According to r²SCAN+U, ZnFeRhO4 (Imma) has a mean atomic volume of 10.9 Å³ per atom. According to r²SCAN+U, GdVO3 (Pnma) has a maximum atomic magnetic moment μ_max of 6.84 μB, a magnetisation μ_0M of 1.01 T and an energy of the lowest non-ferromagnetic order relative to the ferromagnetic state of -17 meV per magnetic atom. According to harmonic phonons in HSE06 (as a correction to r²SCAN's), Ga3VO7 (R3m) has an average vibrational frequency calculated with the HSE06 hybrid functional of 402 cm⁻¹, a zero-point vibrational energy calculated with HSE06 of 74.7 meV atom⁻¹, a HSE06-calculated lowest vibrational frequency among modes that double the unit cell (negative for an unstable mode) of 64 cm⁻¹, a highest phonon wavenumber from the HSE06 hybrid functional of 1074 cm⁻¹, a HSE06 mean force constant of O of 274 N/m and a centroid of the O partial phonon DOS (HSE06) of 466 cm⁻¹. According to r2SCAN, SrCa2Si6 (C2/m) has a ρ(300 K) for 8 nm × 8 nm wire (r2SCAN, SOC-corrected where applicable) of 60.0 uOhm cm, a τ_Drude (300 K, r2SCAN, SOC-corrected where applicable) of 23.4 fs, a Ziman resistivity ρ_e-ph at T = 77 K (r²SCAN plus SOC correction, if any) of 3.03 uOhm cm, a plasma frequency ω_p (r²SCAN, with any spin-orbit correction) of 2.87 eV, a temperature coefficient of the phonon-limited resistivity at 300 K (r2SCAN, with any spin-orbit correction) of 0.397 % per K and a maximum-to-minimum directional resistivity ratio of 1.67. At the r2SCAN level, zinc sulfide (R3m) shows a volumetric mass density of 4.13 g cm⁻³, a formation energy with respect to competing phases of -599 meV atom⁻¹ and an atomisation energy per atom of 3.19 eV per atom. Measurements on ZnS (phase not stated) find a density of 4.09 g/cm³ (300 K). Measurements on ZnS (β, F-43m) find a cohesive energy of 3.17 eV per atom (298 K). According to r2SCAN, Ba3Ag3Zn(20-1) (C2/m) has a surface energy γ of 0.36 J/m2. According to r2SCAN, Fe3Ni6Zn (P2_1/m) has a compression modulus of 190 GPa. According to HSE06, Ca3Ta2O8 (I4_1/a) has a computed direct gap E_g^dir of 5.89 eV, a computed band gap in the presence of spin-orbit coupling of 5.86 eV, a volumetric mass density of 5.91 g cm⁻³ and a formation energy with respect to competing phases of 19 meV atom⁻¹. At the phonons at Γ and the response to a field (r²SCAN+rVV10) level, chalcopyrite Ga2AsP (I-42d) shows a static dielectric constant used in AMSET of 12.2 and an effective polar optical phonon energy of 43 meV. According to r²SCAN+rVV10, BiSc3S6 (P2_1/m) has a r2SCAN-BTE phonon thermal conductivity at 300 K, maximised over all directions of 2.77 W m-1 K-1. At the r2SCAN level, Sr3Zn2Bi4 (C2/m) shows a magnetic moment per atom of 0.00 μB/atom. According to r2SCAN, Nb4GaC2(023) (Cmcm) has a surface energy γ of 2.40 J/m2. At the r²SCAN+rVV10 level, RbPb2Sn2(102) (I4/mmm) (remark: perhaps lowered by a distortion) shows a surface energy γ of 0.40 J/m2. At the r²SCAN+rVV10 level, Ca4TiN4(10-1) (P-1) shows a surface energy γ of 1.29 J/m2. According to HSE06, SbSe2 (C2/m) has a computed direct gap E_g^dir of 1.29 eV. At the r²SCAN+rVV10 level, Sn2Te(010) (Cmcm) shows a surface energy γ of 0.19 J/m2. At the r2SCAN level, Hf2ZnN (Cmcm) shows a charge-current spin polarization P_j (majority spin positive) of 0.00 %, a ħω_p (minimum over directions) of 2.76 eV, a largest plasma energy ħω_p along any direction of 4.59 eV, a bulk resistivity times mean free path, ρ_0λ of 18.1 10⁻¹⁶ Ω m², a resistivity–mean free path product along the most favorable axis of 10.1 10⁻¹⁶ Ω m² and a resistivity scaling figure of merit ρ_0 × λ (worst axis) of 32.9 10⁻¹⁶ Ω m². According to r2SCAN, Ti5In2Sn (I4/mmm) has a computed electronic band gap of 0.00 eV. At the r2SCAN level, BaCaGe (Pnma) shows a κ_ph,a (300 K, r2SCAN BTE) of 1.22 W m-1 K-1, a κ_lat,b (300 K, BTE, r2SCAN) of 1.49 W m-1 K-1, a c-axis lattice thermal conductivity at 300 K from the Boltzmann transport equation with r2SCAN of 1.31 W m-1 K-1, a phonon MFP at 50% of cumulative κ_L at 300 K from the Boltzmann transport equation with r2SCAN of 30.3 nm, an average LTC at 300 K excluding isotope scattering, from r2SCAN Boltzmann transport calculations of 1.35 W m-1 K-1 and a four-phonon scattering fraction for heat-carrying modes at 300 K from the Boltzmann transport equation with r2SCAN of 7.6 %. According to r²SCANh, Zr3TiO8 (P1) has an optical permittivity ε_opt of 4.86, a frequency of the lowest-lying optic mode at the zone centre of 106 cm⁻¹ and a wavenumber of the highest vibrational mode at the Brillouin zone center with TO–LO splitting of 828 cm⁻¹. According to r2SCAN, the (100) surface of MnFeGa2 (P4/mmm) has a surface energy γ of 1.48 J/m2. According to r2SCAN, Ca2Ga3Ge(0001) (P3m1) has a surface energy γ of 0.92 J/m2. At the r²SCAN+rVV10 level, Mg3MoO6 (R-3) shows a magnetic moment per atom of 0.00 μB/atom. According to r2SCAN, the (110) surface of Sr5Ag2O8 (Immm) has a surface energy γ of 1.03 J/m2. According to anisotropic Eliashberg theory in r²SCAN, LaMgAl3 (I4mm) (spin-orbit: if heavy) has an anisotropic Eliashberg Tc with the r2SCAN functional (incl. SOC correction, if any) of 0.2 K. At the r2SCAN level, Sc4P3Se (Cmmm) shows a ρ(300 K) for 8 nm × 8 nm wire (r2SCAN, SOC-corrected where applicable) of 30.4 uOhm cm, a τ_Drude (300 K, r2SCAN, SOC-corrected where applicable) of 21.4 fs, a Ziman resistivity ρ_e-ph at T = 77 K (r²SCAN plus SOC correction, if any) of 1.22 uOhm cm, a plasma frequency ω_p (r²SCAN, with any spin-orbit correction) of 3.98 eV, a temperature coefficient of the phonon-limited resistivity at 300 K (r2SCAN, with any spin-orbit correction) of 0.406 % per K and a maximum-to-minimum directional resistivity ratio of 1.06. At the HSEsol level, MgTa2O6 (P42/mnm) shows a magnetic moment per atom of 0.00 μB/atom. According to r2SCAN, Ti3GeO8 (C222) has a computed electronic band gap of 2.79 eV. At the HSE06 level, Sm3CdN (Pm-3m) (remark: 4f levels left out) shows a computed electronic band gap of 0.00 eV. At the r2SCAN level, Sc3Sb2Se (C2/m) shows a mean imaginary relative permittivity ε″ due to interband transitions in the 800–2500 nm range of 7.3, an average C_abs/V of a small sphere in water (λ = 700–1350 nm) of 7.8 μm² per μm³ and an average C_abs/V of a small sphere in water (λ = 400–700 nm) of 13.6 μm² per μm³. At the r2SCAN level, Nb3GaC2 (P63/mmc) shows a modulus of elasticity in shear of 140 GPa and a Young's modulus E of 346 GPa. At the r2SCAN level, Yb3Pd4Ge4 (Immm) (remark: the magnetic order is undecided) shows a maximum atomic magnetic moment μ_max of 0.34 μB, a magnetisation μ_0M of 0.04 T, a modulus of the electron spin polarization P(E_F) of 42 % and an energy of the lowest non-ferromagnetic order relative to the ferromagnetic state of 0.0 meV per magnetic atom.